r2SCAN meta-GGA gives one N atom replacing one O atom in a-InGaZnO$_4$ (charge state 0, bond lengths N–Ga 1.91 and 1.91 Å, N–Zn 2.07 Å) (remark: a learned potential made the glass) a Bader charge of that N of -1.14 e.
r2SCAN meta-GGA gives substitutional N at the O site in a-InGaZnO with In:Ga:Zn = 3:1:1 (defect charge state 0, N forming 2.12, 2.12 and 2.21 Å bonds with In) (remark: a learned potential made the glass) a Bader charge of that N of -1.08 e.
r2SCAN meta-GGA gives the N dopant at the O site of amorphous In-Ga-O with cation ratio In:Ga = 3:1 (defect charge state 0, N forming 2.09, 2.11 and 2.13 Å bonds with In) (remark: a learned potential made the glass) a Bader charge of that N of -1.09 e.
r2SCAN meta-GGA predicts that the N dopant at the O site of amorphous In-Ga-O with cation ratio In:Ga = 1:2 (Q = 0, N coordination: 1 × Ga at 1.87 Å, 2 × In at 2.15, 2.22 Å) (remark: a learned potential made the glass) has a Bader charge of that N of -1.13 e.